Q: What does ωB97M-V/SMD//B3LYP-D4 give for the Ge–Si bond oxidation reaction between Ge(OH)3-SiH3 (cluster representation of SiGe) and the aqueous H2O2/HCl system (nonconcerted oxidation, 3 additional explicit H₂O, 1 M preformed etchant complex) (remark: this method missed its lab check)?
A: The electronic energy of the pre-reaction complex with respect to the separated reactants is -54.7 kJ mol⁻¹, the electronic energy of the first intermediate relative to the separated reactants (with the bond broken and nothing in its place) is -98.3 kJ/mol, the electronic energy of the second transition state relative to the separated reactants (Si-O forms and 2 H transfers) is -42.5 kJ/mol, the electronic energy of the second intermediate relative to the separated reactants (with the bond broken and nothing in its place) is -83.6 kJ/mol, the electronic energy of the third intermediate relative to the separated reactants (with the bond broken and nothing in its place) is -99.6 kJ/mol and the electronic energy of the fourth transition state relative to the separated reactants (Ge-O forms, O-O breaks and 2 H transfers) is -21.8 kJ/mol.

Q: What does r2SCAN meta-GGA give for an In atom (neighbours O at 2.02, 2.05, 2.12 and 2.15 Å; nearest metal Zn at 3.14 Å; 3.97 Å from the defect) at an O vacancy with one H 2.2 Å away (charge 0; as H on metal; the missing O was bonded to 2 Ga and 1 Zn; the metals nearest to the vacant site are Ga at 1.9 Å, Zn at 2.5 Å, Ga at 2.7 Å, Zn at 3.1 Å and Zn at 3.2 Å) in a-InGaZnO (In:Ga:Zn = 1:1:2) (remark: not checked against measurements; a learned potential made the glass; this method's Ga and In couplings were 30 to 70% too small in two measured radicals; the isotropic part lacks core polarization; this form is never the stable one in HSE06)?
A: The isotropic hyperfine parameter a for In-115 is 49.8 MHz, the smallest-magnitude principal value of the ¹¹⁵In hyperfine tensor is 48.0 MHz, the ¹¹⁵In hyperfine coupling tensor principal component (intermediate in magnitude) is 48.6 MHz and the ¹¹⁵In hyperfine coupling tensor principal component (largest in magnitude) is 52.7 MHz.

Q: What does r2SCAN with a full core hole give for an O atom (neighbours Ga at 1.91 Å (which has 5 O), Zn at 2.05 Å (5 O), In at 2.31 Å (6 O), In at 2.57 Å (6 O)) in a-InGaZnO (In:Ga:Zn = 10:1:1) (sample from quench run 7, no defects, structurally rearranged to lower energy, line broadening of 1 eV, absolute energy scale set by the measured peak of ZnO) (remark: such values missed their lab check; a learned potential made the glass)?
A: The oxygen K-edge XAS onset (0.25 Mb cross-section threshold) is 531.69 eV, the O K-edge XAS centroid (528–548 eV) is 538.29 eV, the location of the 1st of 3 maxima in the O K-edge absorption cross-section is 533.5 eV, the O K-edge NEXAFS peak energy (2nd peak out of 3) is 537.9 eV and the energy of the 3rd of 3 peaks in the O K-edge XAS spectrum is 546.5 eV.

Q: What does r2SCAN+rVV10 give for a neutral In atom on Ge's site in H-terminated Ge(110) (1.36 nm² surface cell)?
A: The mean In–host bond length with In in the top atomic layer is 2.63 Å, the mean distance from In in the second atomic layer to its bonded host neighbours is 2.59 Å, the mean In–host bond length d_avg at a site in the third atomic layer is 2.56 Å, the d̄_In-host, fourth atomic layer is 2.56 Å, the average bond length between an In atom in the sixth atomic layer and its host neighbors is 2.56 Å and the mean host–In bond length for substitutional In in the top atomic layer, minus that site's H is 2.56 Å.

Q: What does DD-PBE0 on HSE06 geometries give for Sn replacing Hf (SnHf) in hafnon (HfSiO4) (charge -1, spin 1/2, about D2d symmetry, nucleus: Hf with 8 O at 2.08 to 2.27 Å, 6.59 Å from the atom with the most spin, mean of 4 alike) (remark: this charge is never the stable one; the isotropic part lacks core polarization)?
A: The ¹⁷⁷Hf isotropic hyperfine parameter a_iso is 2.84 MHz and the ¹⁷⁷Hf dipolar HFC A_dip (A∥ = A_iso + 2A_dip) is 0.16 MHz.

Q: What does HISS give for a vacancy of Hf in HfZrO4 [Pc] (net spin 0 μB at charge -2 and 1 μB at charge -3, in a metastable form at charge -3) (remark: a lower electronic state was found; one charge is never the lowest (negative U); one vibration describes it poorly; the host also self-traps holes; from an extrapolated curve; such barriers missed their lab check, and real ones can be far lower)?
A: The Eb (Marcus), hole capture, q = -3 is 0.16 eV.

Task: estimate the ωB97X-D3(BJ) result for the gas-phase TS for protolytic formation of Rh(CH2CHCH2)2Br from Rh(CH2CHCH2)3 and HBr with release of CH3CHCH2 (on the singlet surface).
Answer: H-C distance (forming bond) 1.47 Å and Mayer bond order of the forming H-C bond 0.33

Task: estimate the PBE0-D3(BJ)//ωB97X-D3(BJ) result for the gas-phase protolysis SiH3N(CH3)2 + CH3C(O)OH → SiH3OC(CH3)(O) + HN(CH3)2 (remark: the same calculation in ωB97M-V missed its lab check on activation energies; the saddle lies below the separated products).
Answer: enthalpy of activation at 298 K (singlet pathway, from separated reactants) -32.0 kJ mol⁻¹

Q: What does r2SCAN meta-GGA give for silver interstitial in amorphous ZrSiO4 (charge q = +1, average of all cells) (remark: a learned potential made the glass)?
A: The q_Bader(Ag) at the starting point of migration is 0.72 e, the M_tot (initial state of migration) is 0.0 μB, the NN distance of Ag (initial state, IS, of the migration path) is 2.26 Å and the distortion energy of the amorphous matrix in the initial state of migration is 0.42 eV.

Task: estimate the DD-PBE0 on HSE06 geometries result for N replacing O adjacent to Al replacing Hf (NO–AlHf) in HfO2 [Pca2_1] (charge +1, spin 1/2, on the O site with 3 Hf at a mean 2.10 Å, about C1 symmetry, nucleus: Hf with 7 O at 2.09 to 2.29 Å, 3.12 Å from the atom with the most spin) (remark: the electron may be partly the host's own).
Answer: integrated spin magnetization in the atom's Voronoi volume 0.007 electrons

Task: estimate the PBEsol on HSE06 geometries result for Ag on Si's site in zinc-blende SiGe [F-43m] (an ordered alloy, charge +1, spin 1, about Cs symmetry, nucleus: Ge with 3 Si at 2.38 to 2.39 Å and 1 Ag at 2.52 Å, with the most spin) (remark: the isotropic part lacks core polarization).
Answer: isotropic component of the germanium-73 hyperfine tensor -16.0 MHz and anisotropic ⁷³Ge hyperfine coupling constant b (A∥ = a + 2b) -5.68 MHz

Task: estimate the LAK ΔSCF on r2SCAN geometries result for an O atom (neighbours In at 2.02 Å (which has 5 O), In at 2.11 Å (6 O), In at 2.12 Å (6 O); 2.58 Å from the defect) at interstitial H (charge -1; as H on metal; nearest metals In at 1.8 Å, In at 2.1 Å, In at 2.4 Å, Zn at 3.0 Å and Zn at 3.1 Å) in amorphous In-Zn-O with In:Zn = 2:1 (remark: not checked against measurements; a learned potential made the glass; usually not the lowest form at this charge; without the cell's charged background, about 0.2 eV higher per unit of positive charge).
Answer: O 1s XPS binding energy shift vs. the mean over O atoms in the defect-free film -1.11 eV

Q: What does optB86b-vdW on r2SCAN geometries give for a neutral vacant Si site (VSi) in ZrSi2 [Cmcm] (remark: not checked against measurements)?
A: The formation energy referenced to bulk Si is 1.02 eV.

Task: estimate the DFT (PBEsol) result for the band of the antisymmetric Si-O stretch of O bonded to two Si (one mode per cell) at the reacting site after the step O-SiMe3* + SiCl4 → O-SiCl3* + SiMe3Cl (earlier: SiMe3(NMe2) binds at O-H and loses NMe2 as HNMe2) on low-cristobalite SiO2(101) (single-silanol coverage: 4.9 nm⁻²) (cell area 1.6 nm²) (remark: not checked against measurements; the product may have lower forms; rough, from few k-points).
Answer: IR intensity per cell summed over both in-plane directions 19 km/mol

Task: estimate the r2SCAN meta-GGA result for an O atom (bonded to 1 In and 2 Ga; 2.65 Å from the defect) at an O vacancy holding one H (charge -1; as H on metal; the missing O was bonded to 1 In and 2 Ga; nearest metals Ga at 1.7 Å, In at 1.8 Å, Ga at 2.1 Å, Ga at 3.0 Å and Ga at 3.5 Å) in amorphous In-Ga-Zn oxide (In:Ga:Zn = 2:3:1) (remark: such values missed their lab check; a learned potential made the glass; the structure isn't a minimum in HSE06; metals trap two of the electrons, and in HSE06 such forms are almost never as stable as charge +1; includes a lasting rearrangement of the glass).
Answer: nuclear quadrupole coupling constant C_Q of ¹⁷O 4.96 MHz and ηQ 0.27

Task: estimate the DFT-LDA result for La-substituted polar orthorhombic Hf0.25Zr0.75O2 with La on 6.25% of cation sites and 1.56% of the O sites vacant to compensate it (fully relaxed at zero stress, one Zr23Hf7La2O63 special quasirandom structure, uniform switching path that exchanges the polar and spacer layers) (remark: not checked against measurements).
Answer: polarisation switching barrier 35.9 meV per formula unit, energy difference between the reversed and initial states at fixed dopant positions 27.5 meV per formula unit and ½ΔP on switching, c-axis component 48.5 μC cm⁻²

Q: What does binary-encounter-Bethe (BEB) theory on G0W0 levels//ωB97X-D3(BJ) give for gaseous Sr(OH)2 (name: dihydroxostrontium) (remark: not checked against measurements)?
A: The 70 eV total electron ionisation (EI) cross-section is 8.61 Å², the 100 eV total electron ionisation (EI) cross-section is 8.38 Å², the 200 eV total electron ionisation (EI) cross-section is 6.72 Å², the 500 eV total electron ionisation (EI) cross-section is 3.99 Å² and the 1000 eV total electron ionisation (EI) cross-section is 2.43 Å².

Q: What does DD-r2SCAN give for Zn replacing Sn (ZnSn) in rutile SnO2 (μ_tot(q = 0) = 2 μB, μ_tot(q = -1) = 1 μB) (remark: the same atoms are lower as another defect; such values missed their lab check)?
A: The vertical PL energy, conduction band electron captured by the defect at q = 0 is 0.93 eV, the vertical electron photoionization energy of the defect in charge state -1 is 3.55 eV, the vertical emission energy for radiative hole capture at charge state -1 is 0.44 eV and the vertical excitation energy from the VBM to the defect level, initial charge state 0 is 3.06 eV.

Task: estimate the LAK with a full core hole on r2SCAN geometries result for an O atom (neighbours Zn at 1.91 Å (which has 4 O), Zn at 1.98 Å (4 O), In at 2.20 Å (5 O), In at 2.39 Å (6 O); 2.67 Å from the defect) at an O vacancy (charge +2; the missing O was bonded to 3 In and 1 Zn; nearest metals In at 2.2 Å, In at 2.6 Å, Zn at 2.7 Å, In at 2.7 Å and In at 3.3 Å) in a-InGaZnO (In:Ga:Zn = 2:1:1) (remark: such values missed their lab check; a learned potential made the glass; includes a lasting rearrangement of the glass).
Answer: O K-edge absorption onset shift relative to the same atom without the defect -0.01 eV and change in oxygen K-edge X-ray absorption centroid energy from that of the same atom without the defect -0.28 eV

Q: What does r2SCAN+rVV10 on rescaled r2SCAN geometries give for Ar trapped at a vacancy of Ti in TiAlN2 [I41/amd] (Ar next to 6 N and 7 Ti and 5 Al, one Al atom moved from its own site to a site of Ti, including the vacancy's formation, Ar taken from Ar gas, removed Ti referred to the pure element) (remark: not checked against measurements)?
A: The solution energy without ZPE correction is 10.93 eV and the E_sol incl. r2SCAN ZPE is 10.99 eV.

Q: What does r2SCAN+rVV10 give for polar Pca2₁ ZrO2 with cation-site fractions of 6.25% Sr and 12.5% Nb (zero stress, one Zr26Nb4Sr2O64 special quasirandom structure (SQS))?
A: The average low-frequency dielectric constant at constant strain is 30.0, the εa at fixed strain (static, long axis) is 23.2, the ε22(0), electronic plus ionic, at fixed strain is 33.8 and the static dielectric constant along the polar c axis at fixed strain is 33.0.

Q: What does ωB97X-D3(BJ) give for the reactant complex of the gas-phase addition Nb((CH3)3CN)(N(CH3)2)3 + CH3OH → Nb((CH3)3CNH)(N(CH3)2)3(CH3O) (spin-zero state)?
A: The relative entropy at 298 K and 1 bar (vs. separated reactants) is -143.8 J/(mol K) and the Hirshfeld group charge Q of the atoms originating from the first reactant is 0.06 e.

Task: estimate the rev-vdW-DF2 result for AlH(CH3)2 on iodine-covered, Al-terminated θ-CuAl2(001) (I coverage 6.8 nm⁻²) (surface cell area 1.46 nm²) (remark: this method missed its lab check on clean surfaces; the surface itself rearranges; an adsorbed state may be short-lived).
Answer: adsorbate binding energy (negative = attractive) -1.11 eV

Q: What does HSE06 on r2SCAN geometries give for an H atom (neighbours Ga at 1.56 Å (which has 3 O); nearest O at 2.66 and 2.68 Å) at an O vacancy holding one H (charge -1; as H on metal; the missing O was bonded to 3 Ga; nearest metals Ga at 1.7 Å, Ga at 2.0 Å, Ga at 2.2 Å, Ga at 3.0 Å and Zn at 3.3 Å) in amorphous InGaZnO4 (cooled at 3 K/ps) (remark: such values missed their lab check, which had only other elements; a learned potential made the glass; metals trap two of the electrons, and in HSE06 such forms are almost never as stable as charge +1)?
A: The C_Q(²H) is 0.085 MHz and the ηQ is 0.04.

Q: What does DLPNO-CCSD(T)/CBS//B3LYP-D4 plus ωB97M-V/SMD solvation give for the aqueous cleavage of the Si-H bond of Si(SiH3)3-H (a cluster model of silicon) by water (1 further explicit water, in pure water, direct path with no adduct) (remark: this method missed its lab check; the change with temperature is unreliable)?
A: The log10 of the per-bond transition state theory rate in s⁻¹ at 80 °C in pure H2O is -16.2 and the log10 of the per-bond transition state theory rate in s⁻¹ at 160 °C in pure H2O is -12.2.

Q: What does r2SCAN meta-GGA give for Ca diffusion via vacancies in TiSi2 [Fddd] (occupying the Si lattice site, associated with a missing Si atom, lattice constants in the order c > b > a)?
A: The QB(Ca, TS) from Bader charge analysis is 1.05 e, the magnetic moment of Ca at the transition state is 0 μB, the relaxation volume ΔV_rel at the transition state is 15.9 Å3, the nearest calcium-titanium distance at the transition state is 2.69 Å and the nearest calcium-silicon distance at the transition state is 2.75 Å.

In the lab, ZnS (zinc blende, F-43m) shows a defect level above the valence band of 1.2 eV (for Cu, acceptor).
Task: estimate the DD-r2SCAN result for Cu replacing Zn (CuZn) in sphalerite (ZnS) (μ_tot(q = 0) = 1 μB, μ_tot(q = -1) = 0 μB).
Answer: charge-state transition level (0/-) referenced to the VBM 1.34 eV and charge-state transition level (0/-) under the CBM 2.60 eV

Task: estimate the r2SCAN on HSE06 geometries result for Hf replacing Y adjacent to F replacing O (HfY–FO) in cubic Y2O3 (charge -2, spin 1, on the Y site with 6 O at a mean 2.28 Å, about C1 symmetry, nucleus: Hf with 5 O at 2.09 to 2.24 Å, part of the defect, 3.72 Å from the atom with the most spin) (remark: hardly checked against measurements for such a metal; the isotropic part lacks core polarization).
Answer: ¹⁷⁷Hf isotropic hyperfine parameter a_iso -17.2 MHz and ¹⁷⁷Hf dipolar HFC A_dip (A∥ = A_iso + 2A_dip) 3.81 MHz

Task: estimate the ωB97M-V/SMD//B3LYP-D4 with no outer waters result for [CeF3(H2O)4](aq) (distorted pentagonal bipyramidal, doublet).
Answer: lowest Ce–F WBI 0.58, highest Wiberg bond index (WBI) between Ce and F 0.68, lowest Ce–H2O bond order (Wiberg) 0.18 and greatest Ce–Ow Wiberg index among the water ligands 0.24

Task: estimate the transition-state theory on RPBE with PBEsol's prefactor result for Ti adatom at a close-packed V(110) step (remark: the same calculation in r2SCAN+rVV10 missed its lab check on barriers; the prefactor is assumed, and may be tenfold off).
Answer: step-down rate per path via exchange with a step-edge atom at 25 °C 6.5e+06 s⁻¹, step-down rate per path via exchange with a step-edge atom at 100 °C 9.3e+07 s⁻¹, step-down rate per path via exchange with a step-edge atom at 250 °C 1.9e+09 s⁻¹ and step-down rate per path via exchange with a step-edge atom at 400 °C 1e+10 s⁻¹

Task: estimate the RPBE result for interface diffusion of Ta along the Rh(111)‖3C-SiC(111) coincidence interface (Si-terminated 3C-SiC) (periodic interface cell with 4:3 surface cells, 30° between the lattices, SiC strain 0.7% × 0.7%) (remark: the same calculation in r2SCAN missed its lab check; an idealized interface).
Answer: segregation energy from the energetically most favorable site in bulk rhodium (negative if exothermic) -0.12 eV

Task: estimate the RPBE//r2SCAN+rVV10 result for the reaction Hf* + 4 F* + 4 HCOOH(g) → Hf vacancy + Hf(HCOO)4(g) + 4 HF(g) at a top Hf atom (originally bonded to 6 F) on non-crystalline HfOF2 (1.39 nm² surface cell) (remark: r2SCAN+rVV10 missed its lab check on which materials etch; one site of one small amorphous model).
Answer: net reaction energy per atom removed 2.47 eV